Computed values

## AuTaSbS5 (P4/nmm)
r2SCAN+rVV10 results
total magnetic moment per atom: 0.00 μ_B/atom

## FePd6Au intermetallic (No. 12)
r2SCAN+DMFT at 600 K with a fixed double counting, paramagnetic results
PM-state E_gap (DMFT): 0.0 eV
largest DMFT instantaneous on-site magnetic moment (z component): 3.19 Bohr magnetons
largest long-lived local moment along one axis in paramagnetic DMFT: 3.10 Bohr magnetons